* tetragonal Bi3Ca2K5 (I4/mmm), (100) surface plane, thickness t = 5.7 Å: PET-OMAD-S (machine-learned potential) γ_surf 0.25 J m-2
* rhombohedral GeSn (R-3m), O_i×, 28-atom supercell, Sn-rich conditions: DFT-PBE defect formation enthalpy ΔH_f -1.43 eV
* orthorhombic GeO4Si (Cmmm), (100) surface plane, thickness t = 6.1 Å: HSE06@PBE theoretical minimum direct energy gap 4.912 eV
* LiCl (P63mc), (11-20) surface, 9.8 Å film: r2SCAN+D4 ionization potential 7.92 eV